HBr-adsorbed β-Si3N4(10-10) (4.5 molecules/nm², initially bare), 1.32 nm² cell; r2SCAN+rVV10 (remark: a rebuilt layer, which a real surface needn't reach; from a provisional projection); ⟨ICOHP⟩ of H–N bonds, added H bound to 1 N -8.63 eV; ICOBI bond index of the H–N bonds, averaged over added H with N coordination number 1 0.85